DFT results

corundum-type Ti2O3 in R-3c, Li-on-Ti substitution, 1 out of 16; r²SCAN; substitutional energy: 0.1 eV
ZrTiPt2Si2 in Pmc21, Cu-on-Pt substitution (next to 2 Pt, 4 Si, 4 Ti and 2 Zr), 1 out of 8; GGA-PBEsol; substitutional energy: 1.5 eV
Mg3Rh2PdIn3 in P-62m, Co-on-Rh substitution, 1 out of 6; r²SCAN; substitutional energy: 1.7 eV
In3Ga3PAs5 in Pm, Sn substituting for In (next to 2 As and 2 P), 1 in 6; r2SCAN+SOC (remark: doubtful: it includes the strain energy of another functional's geometry); substitutional energy: 1.4 eV